Formula & Space group & Theory & Result \\
\hline
Ag3OsCl2F6 & C2/m & r²SCAN & occupation n_2p per F atom 5.5; occupied F 2p band center relative to the valence band maximum -5.15 eV \\
CaMg4Ag2 & P42/mnm & r²SCAN & occupation n_4d per Ag atom 9.9; centre of gravity of the occupied Ag 4d states with respect to the Fermi energy -5.30 eV \\
SrTi$_3$Bi$_4$ & #69 & r²SCAN+rVV10 & occupation n_3d per Ti atom 3.0; centre of gravity of the occupied Ti 3d states with respect to the Fermi energy -1.33 eV; occupation n_6s per Bi atom 1.8; centre of gravity of the occupied Bi 6s states with respect to the Fermi energy -11.05 eV; occupation n_6p per Bi atom 3.8; centre of gravity of the occupied Bi 6p states with respect to the Fermi energy -2.72 eV \\
CaRhAl$_5$ & #123 & r²SCAN & occupation n_4d per Rh atom 8.5; centre of gravity of the occupied Rh 4d states with respect to the Fermi energy -3.36 eV; occupation n_3p per Al atom 2.2; centre of gravity of the occupied Al 3p states with respect to the Fermi energy -3.09 eV \\